Calculated properties

r2SCAN+rVV10 predicts that a surface Ru atom (bonded to 6 Al and 4 Ru, and to S of the adsorbate; 0.2 Å above the adsorbate-free surface's top heavy atom) beside intact adsorbed thiophene on bare RuAl(110) surface (coverage 1.00 per nm²) (remark: at best metastable, as a reacted form is lower) has a smallest bond length d(Ru–Al) of 2.54 Å, a d_max(Ru–Al) of 2.72 Å, a min. Ru-Ru bond distance of 2.93 Å, a longest Ru-Ru bond distance of 3.09 Å and a r(Ru_surf–S_ads) of 2.34 Å.